Simulation summary

DD-PBE0 on HSE06 geometries predicts that a tin substitutional on hafnium neighboring a silicon substitutional on hafnium (Sn_Hf–Si_Hf) in monoclinic HfO2 (P21/c) (charge state -1, total spin 1/2, approximate point group C1) (remark: this charge is never the stable one) has a spin population summed over all Hf atoms of 0.05 electrons, a spin population summed over all O atoms of 0.53 electrons, a spin population summed over all Si atoms of 0.01 electrons and a spin population summed over all Sn atoms of 0.41 electrons.